DFT results

At the r2SCAN level, Ga3Al2As2Sb3 (space group R3m) shows an electron effective mass of 0.08 electron masses.
According to LDA, Na2AsPS4 (space group P1) has an electron effective mass of 0.48 electron masses.
At the LDA level, Ba2O6TaY (space group No. 12) shows an electron effective mass of 0.61 electron masses.
At the r2SCAN level, Ge3Ni2O8 (space group No. 12) shows an electron effective mass of 1.14 electron masses.
According to v2-sregTM, Cd2InO8Sc3 (space group No. 166) has an electron effective mass of 0.32 electron masses.
At the r2SCAN level, MgHgO2 (space group R-3m) shows an electron effective mass of 0.45 electron masses.
At the PBEsol level, Al2As2GaP (space group No. 119) (remark: doubtful) shows an electron effective mass of 0.34 electron masses.
At the r2SCAN level, Ba2O5Y2 (space group No. 12) shows an electron effective mass of 0.71 electron masses.
At the PBEsol+D3(BJ) level, Al3Ba2InO8 (space group No. 143) shows an electron effective mass of 0.47 electron masses.
According to MS0, BaGa3H3Sn3Sr2 (space group No. 146) has an electron effective mass of 0.03 electron masses.
According to r2SCAN+D3(BJ), Mg6S5Te (space group No. 8) has an electron effective mass of 0.28 electron masses.
According to r2SCAN, MgPb2Se3 (space group No. 164) (-2.4% biaxial strain in the (0001) plane) has an electron effective mass of 0.25 electron masses.
At the r2SCAN level, Ag2ZnCl4 (space group I-4) shows an electron effective mass of 0.38 electron masses.
At the HSE06 level, Al5As5Ga2Sb2 (space group No. 160) shows an electron effective mass of 0.35 electron masses.
At the r2SCAN+D3(BJ)-ATM level, Ba3Ge2S8Sr (space group No. 6) (remark: doubtful) shows an electron effective mass of 0.74 electron masses.
At the r2SCAN level, LiCaN (space group P42/mmc) shows an electron effective mass of 0.30 electron masses.
According to AM05, BiCdF6Li (space group No. 143) has an electron effective mass of 1.06 electron masses.
At the PBEsol level, O4TaY (space group No. 125) shows an electron effective mass of 2.85 electron masses.
At the r2SCAN level, PtSe6SnTi (space group No. 8) (remark: doubtful) shows an electron effective mass of 1.28 electron masses.
According to r2SCAN, CaPtH2 (space group R-3m) has an electron effective mass of 0.24 electron masses.
According to vdW-DF2, CaHNa2Sb (space group No. 123) has an electron effective mass of 0.37 electron masses.
According to r2SCAN, Pb3SSe2SnTe (space group No. 25) (remark: doubtful) has an electron effective mass of 0.41 electron masses.
At the r2SCAN level, Sc2InAlN4 (space group Cmmm) (remark: doubtful) shows an electron effective mass of 0.34 electron masses.
According to PBEsol, CsIN3Rb (space group No. 90) (remark: doubtful) has an electron effective mass of 0.67 electron masses.